Crystal	Symmetry	System	Functional	Remark	Result
diamond cubic elemental silicon	No. 227	Se(Si)–Cl(i) pair, charge +1, Cs symmetry, local vibrational mode: the only one, mainly a stretch of Si-Cl	RPBE at r2SCAN's lattice	-	harmonic wavenumber for a supercell of 64 lattice sites with single-k-point sampling 539 cm⁻¹
monoclinic indium gallium zinc oxide (InGaZnO4)	No. 10	H(i)–O(i) pair, Ga and Zn ordered in rows, charge -1, C1 but nearly Cs symmetry, local vibrational mode: the 2nd highest of 4 found about its light atoms, a bend or wag of H across its bond to O	HSE06 at r2SCAN's lattice	the defect has a further local mode, which wasn't calculated	ω_harm 862 cm⁻¹
wurtzite gallium(III) nitride	-	H(i), charge +1, C3v symmetry, local vibrational mode: the 2nd highest of 2, mostly of atoms other than the defect's H, 2-fold degenerate, in a phonon gap	PBEsol at r2SCAN's lattice	its lab check passed, but had no case like this	ω_harm 490 cm⁻¹
gaseous InHBr2	-	name: dibromohydridoindium	ωB97X-D3(BJ)	-	harm. freq. (mode 1/6, ascending) 71 cm⁻¹; harm. freq. (mode 2/6, ascending) 262 cm⁻¹; harm. freq. (mode 3/6, ascending) 284 cm⁻¹; harm. freq. (mode 4/6, ascending) 381 cm⁻¹; harm. freq. (mode 5/6, ascending) 477 cm⁻¹; harm. freq. (mode 6/6, ascending) 1941 cm⁻¹
gaseous LuOCl	-	name: chlorooxolutetium	ωB97X-D3(BJ)	-	harm. freq. (mode 1/3, ascending) 133 cm⁻¹; harm. freq. (mode 2/3, ascending) 335 cm⁻¹; harm. freq. (mode 3/3, ascending) 867 cm⁻¹
4H-carborundum	-	C(Si)–C(Si) pair, 4H polytype, charge +2, C1 symmetry, local vibrational mode: the 3rd highest of 4 found about its light atoms	PBEsol at r2SCAN's lattice	the structure may be metastable in r2SCAN; the structure changed as it relaxed; further local modes may be missing; may lie within the host's longitudinal optical band	ω_harm 1011 cm⁻¹
α-Al2O3(0001) (hydroxylated, bridging OH: 15.3 nm⁻²)	-	band of the O-H stretch of hydrogen-bonded OH bonded to two Al (the higher in wavenumber of 2 such; one mode per cell) at the reacting site after the step O-H* + Hf(MeCp)2Me(OMe) → O-Hf(MeCp)2(OMe)* + CH4, 1.4 nm² cell	r2SCAN+rVV10	such values missed their lab check in r2SCAN+rVV10; the product may have lower forms	harmonic vibrational wavenumber ν̃ 3702 cm⁻¹; harmonic wavenumber with deuterium substituted for hydrogen 2697 cm⁻¹
OH-terminated amorphous SiO2 (4.1 OH nm⁻²)	-	band of the torsion of OH bonded to Si (the lower in wavenumber of 2 such; one mode per cell) at the reacting site after the step O-H* + HfCl4 → O-HfCl3* + HCl, 1.5 nm² cell	rev-vdW-DF2	such values missed their lab check in r2SCAN+rVV10; one small patch, and a learned potential made the glass; the product may have lower forms; less sure, as it couples to atoms that were held	harmonic vibrational wavenumber ν̃ 420 cm⁻¹